| Compound | Symmetry | Case | Theory | Remark | Result |
|---|---|---|---|---|---|
| gas-phase dissociative attachment of an electron to [InBr3]2 (ionic fragment: InBr3⁻, neutral fragment: InBr3) | - | - | ωB97M-V//ωB97X-D3(BJ) | not checked against measurements | thermochemical onset at 0 K -1.25 eV |
| reaction Ru(EtCp)(dmpd)* → Ru(EtCp)* + dmpd* on Ru(10-11) | - | dmpd: 2,4-dimethylpentadienyl | rev-vdW-DF2 | this method puts whole depositions too far uphill | ΔE of reaction with adsorbates at infinite separation -3.43 eV |
| AlCl2(NC4H8)⁻(g) → AlCl2⁻(g) + NC4H8(g) | - | ligand: pyrrolidino | ωB97M-V//ωB97X-D3(BJ) | not checked against measurements | 0 K dissociation energy 2.18 eV |
| a-In–Ga–Zn–O with cation ratio In:Ga:Zn = 4:2:3 | - | O atom (bonded to 1 In, 1 Ga and 1 Zn at 1.84 to 2.16 Å), defect-free, quenched sample 3 | HSE06 on r2SCAN geometries | such values missed their lab check; a learned potential made the glass | electric quadrupole coupling constant C_Q of the O-17 nucleus 5.19 MHz |
| gas-phase association complex of HfCl4 and cyclo-(NHSiH2NHSiH2) preceding formation of Hf(NHSiH2NHSiH2Cl)Cl3 | - | singlet; second reactant: a molecular model of a silazane ring of two Si; surface modeled: silicon nitride | ωB97X-D3(BJ) | - | Si-Cl internuclear distance for the bond formed in going from reactants to products 3.48 Å; silicon-chlorine bond order from Mayer analysis for the bond that the reaction forms 0.00 |
| atomic Mo adsorbed on Mo(110) precovered with 7.1 C per nm² | - | 1.12 nm² cell | r2SCAN+rVV10//rev-vdW-DF2 | the same calculation in rev-vdW-DF2 missed its lab check on clean surfaces; the surface itself rearranges; the layer rearranges into a lower form than its reference; the layer has a lower arrangement that the search missed; the search may have missed a lower arrangement of the layer; may include a further rebuilding of the surface | formation energy referenced to solid Mo -0.33 eV; adsorption energy difference from the bare surface (positive if weaker) -1.51 eV |
| dried amorphous SiO2, with strained, exposed Si and 1.4 free OH per nm² | - | C atom (in C9H17N2Zr; bonded to 3 H and N; one of 4 alike) of reacted ZrCp(NMe2)3 (split into C9H17N2Zr (on O) and C2H6N (on Si)), coverage 0.69 per nm² | PBEsol ΔSCF on r2SCAN+rVV10 geometries | not checked against measurements; one small patch, and a learned potential made the glass; the surface is metastable, as it has a lower form; other products may be lower | ΔEB(C 1s) vs. gas-phase CpZr[N(CH3)2]3 (C bonded to 3 H and N) 0.11 eV |
| W2N | I41/amd | randomly placed O atoms on N sites, 3.1 per 100 lattice sites, or 9% of the N sites, atoms at rest, averaged over directions | PBEsol + Kubo-Greenwood | not checked against measurements | residual resistivity ρ0 27.9 uOhm cm; specific residual resistivity of the defects ρ0/c 8.9 μΩ cm per % of sites |
| BuNH2 adsorbed on Si(100)-(2×1), with one H on each dimer atom | - | coverage 0.85 per nm², intact | rev-vdW-DF2//r2SCAN+rVV10 | not checked against measurements | E_slab+ads − E_slab − E_ads,free -0.37 eV |
| amorphous In-Ga-Zn oxide (In:Ga:Zn = 1:3:6) | - | O atom (bonded to 1 In and 2 Zn; 3.29 Å from the defect) at an O vacancy (charge 0; the missing O was bonded to 1 Ga and 2 Zn; nearest metals Zn at 1.6 Å, Ga at 1.6 Å, Zn at 2.2 Å, Zn at 2.6 Å and Ga at 3.3 Å) | r²SCAN | such values missed their lab check; a learned potential made the glass | electric quadrupole coupling constant C_Q of the O-17 nucleus 4.55 MHz; quadrupolar asymmetry parameter ηQ 0.23 |
| the reaction CH3O* → CH3* + O* on Si-terminated hexagonal MoSi2(10-11) | - | - | rev-vdW-DF2 | - | d(C–O) at the transition state for the bond being cleaved 2.20 Å; rigid-slab imaginary frequency at the first-order saddle point, given as a positive number 401 1/cm; Bader charge on the adsorbate in the transition state (net) -1.14 e; ZPE difference between transition state and initial state -0.13 eV |
| gas-phase dissociation ZrCp(OH)2 → ZrCp(OH) + OH | - | - | ωB97M-V//ωB97X-D3(BJ) | not checked against measurements | bond cleavage energy at 0 K 5.51 eV |